Simulation summary

Calculations on the recoil ejection of Si(NH2) from the surface of NH$_2$/NH-terminated amorphous Si$_3$N$_4$ after structural rearrangement (individual trajectory after a 15.18 eV surface-normal kick toward the vacuum on Si(NH$_2$) as a whole, linked to the slab by 3 Si–N bonds, its Si located 2.25 Å below the uppermost atom, 1.16 nm² cell at 0 K) with r2SCAN molecular dynamics (remark: a learned potential made the glass) yield a maximum atomic displacement in the slab as the Si(NH)(NH$_2$) clears the surface of 1.66 Å.
Calculations on the recoil ejection of Si(CH3)2 from the surface of amorphous SiO2 with 4.1 Si-CH3 per nm² (individual trajectory after a 15.83 eV surface-normal kick toward the vacuum on Si(CH$_3$)$_2$ as a whole, linked to the slab by 2 Si–O bonds, its Si located 2.64 Å below the uppermost atom, 1.45 nm² cell at 0 K) with r2SCAN molecular dynamics (remark: a learned potential made the glass) yield a maximum atomic displacement in the slab as the SiO(CH$_3$)$_2$ clears the surface of 3.48 Å.
Calculations on the recoil ejection of SiCl from the surface of pristine Si(100) in the p(2×2) buckled-dimer reconstruction after an uptake of 6.8 Cl atoms nm⁻² (9.526 eV of recoil energy imparted along the outward normal to the entire SiCl moiety, attached via 3 Si–Si bonds with its Si lying 1.94 Å beneath the topmost atom, 1.18 nm² simulation cell, 0 K, single run) with r2SCAN molecular dynamics yield a maximum atomic displacement in the slab as the SiCl clears the surface of 1.08 Å.
With r2SCAN molecular dynamics, we obtain for the recoil ejection of AlF from the surface of fluorinated α-Al2O3(0001), with 5.1 terminal F and 5.1 bridging F per nm² (kick along the outward normal to the group AlF as a whole, which has 2 Al-O and 1 Al-F bonds to the surface and whose Al lies 1.61 Å below the highest atom, 1.37 nm² cell at 0 K, one trajectory after a recoil of 14.15 eV) a maximum atomic displacement in the slab as the AlF clears the surface of 0.40 Å.
With r2SCAN molecular dynamics, we obtain for the recoil ejection of TiO from the surface of initially bare TiN(100), then modified (added O: 2.8 per nm²) (kick along the outward normal to the group TiO as a whole, which has 5 Ti-N bonds to the surface and whose Ti lies 1.65 Å below the highest atom, 0.71 nm² cell at 0 K, one trajectory after a recoil of 7.482 eV) a maximum atomic displacement in the slab as the TiO clears the surface of 0.24 Å.
With r2SCAN molecular dynamics, we obtain for the recoil ejection of NH2 from the surface of aminated monoclinic HfO2(001), with 3.8 bridging NH2 and 3.8 bridging OH per nm² (individual trajectory after a 5.858 eV surface-normal kick toward the vacuum on NH$_2$ as a whole, linked to the slab by 2 N–Hf bonds, its N located 0.82 Å below the uppermost atom, 1.06 nm² cell at 0 K) a maximum atomic displacement in the slab as the NH$_2$ clears the surface of 0.31 Å.
Calculations on the recoil ejection of SiF from the surface of Si0.5Ge0.5(100)-(2×1), with one H on each dimer atom, then modified (H replaced by F: 3.3 per nm²) (individual trajectory after a 7.502 eV surface-normal kick toward the vacuum on SiF as a whole, linked to the slab by 3 Si–Ge bonds, its Si located 1.52 Å below the uppermost atom, 1.22 nm² cell at 0 K) with r2SCAN molecular dynamics yield a maximum atomic displacement in the slab as the SiF clears the surface of 1.35 Å.